First-principles data

Q: What does DFT-HSE06 give for the sodium copper telluride NaCuTe (F-43m, cubic)?
A: The computed smallest direct gap is 1.61 eV.

Q: What does HSEsol give for Al2 As3 B1 (Cmc2_1, orthorhombic)?
A: The computed smallest direct gap is 2.14 eV, the density is 4.20 g/cc and the E_compound − E_competing phases is 107 meV per atom.